formula	symmetry	system	functional	remark	substitution energy [eV]
cubic Ni-Cu-Al compound NiCuAl2	#225	substitutional iron impurity at the aluminum site, 1-in-16 replacement	HSE06	doubtful: it includes the strain energy of another functional's geometry	1.00
monoclinic RbCuO2 (rubidium copper oxide)	#15	substitutional cesium impurity at the rubidium site, 1-in-8 replacement	HSE06	doubtful: it includes the strain energy of another functional's geometry	0.07
Sn6SiO8	F-43m	V substituting for Si, 1 in 4	r2SCAN	doubtful: a missing or small moment may come from starting with too little spin, or none	1.84
monoclinic ordered Sn0.375Ge0.0625Si0.5625	#8	substitutional lead impurity at the silicon site (site 8 of 9), 1-in-27 replacement	r²SCAN+rVV10	-	0.32